Simulation summary

At the rev-vdW-DF2 level, indium replacing ruthenium (In_Ru) (14-fold site) in Al₄NiPtRu₂ [P4mm, No. 99] (1 of 8 replaced) shows a density of states within about 0.4 eV of the Fermi energy of 0.334 states/eV per atom.
According to optB86b-vdW, V substituting for Ti in Ti2AlC MAX phase [P63/mmc] (1 in 16) has a density of states within about 0.4 eV of the Fermi energy of 0.410 states/eV per atom.